Calculated properties

TASK run on Al2Se3 (space group Imm2) finished: harmonic mean of the directional hole effective masses = 0.972 m₀
DFT (PBEsol) run on gallium orthoniobate (space group C2/m, monoclinic), +4.5% biaxial strain in the (001) plane, other dimensions held (remark: doubtful) finished: harmonic mean of the directional hole effective masses = 3.431 m₀